Calculated properties

Sc$_3$Ir$_2$In$_3$ (#189)
functional: PBEsol
electron-phonon resistivity at 300 K: 24 micro-ohm cm

GaBr$_2$I (#2)
functional: BEEF-vdW
formation energy from the elements: -0.9 eV atom⁻¹

LaSn$_2$ (#227)
functional: PET-OMat-S (machine-learned potential)
formation energy from the elements: -0.5 eV atom⁻¹

1T-NbSe2 (P-3m1), at 8 GPa
functional: HSE06+D3(BJ)
remark: without LO-TO splitting
maximum zone-center phonon frequency (no LO-TO splitting): 354 cm-1